| Formula | System | Method | Remark | Result |
|---|---|---|---|---|
| H/Ru(0001) (1 ML, fcc hollow) | surface Ru atom (bonded to 4 H and 9 Ru; 0.1 Å above the adsorbate-free surface's top heavy atom) beside intact adsorbed CF, adsorbed at a surface density of 0.99 × 10¹⁴ per cm² | r2SCAN on r2SCAN+rVV10 geometries | at best metastable, as a reacted form is lower; a bond of the surface opens | Bader charge of Ru (ground state) 0.19 e; Bader charge of Ru (with the core hole, counting its charge) -0.16 e |
| hydroxyl-terminated monoclinic HfO2 (-111) (terminal OH: 2.3 nm⁻², bridging OH: 2.3 nm⁻², H2O: 2.3 nm⁻²) | Ru atom (bonded to 4 O, and to 2 O of the surface) of intact adsorbed RuO4, adsorbed at a surface density of 0.76 × 10¹⁴ per cm² | r2SCAN on r2SCAN+rVV10 geometries | a bond of the surface opens | Bader charge of Ru (ground state) 2.26 e |